Computed values

* ZrB2 (zirconium diboride) [P6/mmm, hexagonal], AlB2-type, (0001)[1-100] shear, other stress components relaxed: RPBE (remark: past the first instability in r2SCAN) true shear stress (at 24.5% shear strain) 38.9 GPa, true shear stress (at 28% shear strain) 39.2 GPa, true shear stress (at 31.5% shear strain) 38.0 GPa
* hexagonal gallium nitride, As_N–Ga_i pair, charge +3, atom: Ga with 3 N at 1.96 to 1.98 Å, 6 Ga at 2.45 to 2.62 Å and 1 As at 2.46 Å, part of the defect: PBEsol ΔSCF on r2SCAN geometries (remark: such values missed their lab check, which had only other elements) core-level Ga 2p binding-energy shift (relative to the perfect crystal) 2.44 eV